Rh2O3(II)-type gallia was studied in r2SCAN meta-GGA, where its electronic permittivity by r2SCAN equals 4.21. Measurements on Ga2O3 (β, C2/m) find an electronic permittivity of 3.6.
Zr2O3(CO3) [P21/c] was studied in r2SCAN+rVV10, where its theoretical band gap equals 4.87 eV.
Co3ScBa [P3m1] was studied in r2SCAN meta-GGA, where its density equals 4.82 g/cm³, its energy above competing phases equals 48 meV/atom, its cohesive energy equals 4.17 eV/atom and its states at Fermi level equals 0.84 per eV per atom.
Within r2SCAN+rVV10, AlCu3As2 [Aem2] is found to have a magnetic moment of 0.00 μB/atom.
Sn3InCr4Ti8 [P-43m] was studied in r2SCAN meta-GGA, where its magnetic moment equals 0.06 μB/atom.
Within r2SCAN+rVV10, Zn3O2Se [Cmc21] is found to have a magnetic moment of 0.00 μB/atom.
tetragonal MnCuAs [P4/nmm] was studied in r2SCAN+rVV10, where its bulk modulus equals 90 GPa.
Within r2SCAN meta-GGA, MnBe4Al [P63mc] is found to have a volume of 9.5 Å³/atom.
Au3MnZr12 [Fm-3] was studied in DFT (PBEsol), where its density equals 9.03 g/cm³, its energy above competing phases equals 45 meV/atom and its states at Fermi level equals 1.22 per eV per atom.
Within HSE06 hybrid DFT, MgBaO2 [P3121] is found to have a theoretical band gap of 4.75 eV.
Within r2SCAN meta-GGA, AlBe4O4N [Imm2] is found to have a magnetic moment of 0.00 μB/atom.
CoFe3As4 [P21/m] was studied in r2SCAN meta-GGA, where its volume equals 13.7 Å³/atom.
Within r2SCAN+U+rVV10, MnBiF6 [P42/m] is found to have a density of 6.38 g/cm³ and an energy above competing phases of 49 meV/atom.
Within r2SCAN meta-GGA, Os4NiTaSc2B2 [P4/mbm] is found to have a formation energy of -0.59 eV/atom.
Zr2InSiN5 [Cm] was studied in r2SCAN meta-GGA, where its magnetic moment equals 0.00 μB/atom.
Within r2SCAN+rVV10, WRhYO6 [P21/c] is found to have a formation energy of -2.47 eV/atom.
Within the learned potential PET-OMATPES, at its own relaxed structure and not DFT's, Fe2Si3 [P-3m1] is found to have a volume in a learned potential, at its own relaxed structure of 11.67 Å³ per atom, a formation energy in a learned potential, at its own relaxed structures of -0.161 eV per atom and an energy above rivals in a learned potential, at its own relaxed structures of 105 meV per atom.
Within r2SCAN+rVV10, Cu3Si2Bi3 [P1] is found to have a volume of 21.8 Å³/atom.
Co5Al2Te3 [P21/m] was studied in r2SCAN+rVV10 (remark: the magnetic order is undecided), where its largest atomic moment equals 1.64 μB, its magnetisation equals 0.34 T, its size of the spin polarisation at Fermi level equals 9 % and its lead of parallel spins over the best other order equals 3 meV per magnetic atom.
Ir9Rh3Fe4 [P4/mmm] was studied in r2SCAN meta-GGA, where its density equals 17.20 g/cm³, its energy above competing phases equals 53 meV/atom, its cohesive energy equals 6.27 eV/atom and its states at Fermi level equals 0.69 per eV per atom.
Within r2SCAN meta-GGA, Al4GeO8 [P21/c] is found to have a theoretical gap's slope with the logarithm of the volume of -13.75 eV, a gap's slope with pressure of 53.9 meV per GPa and a theoretical least direct gap's slope with the logarithm of the volume of -13.71 eV.
Within r2SCAN meta-GGA, ordered Mg0.5Hg0.5SiP2 [I-4] is found to have a bulk modulus of 82 GPa.
AlMg2CuTe4 [I-42m] was studied in AFQMC on cohesion (against r2SCAN+rVV10), where its correction by AFQMC to the cohesive energy equals -0.15 eV per atom.
Within r2SCAN meta-GGA, Cu2RhTi2Ge2Si2 [P4/nmm] is found to have a formation energy of -0.46 eV/atom.